Calculated properties

ZnSn2F6 (space group C2/m) by r2SCAN+rVV10 -> ionization potential (IP) of the isolated layer 6.82 eV, monolayer electron affinity 2.82 eV, vertical distance between the top and bottom atoms of a layer 2.30 Å, d_interlayer (bulk) 4.48 Å, minimum interatomic separation between neighbouring layers 2.89 Å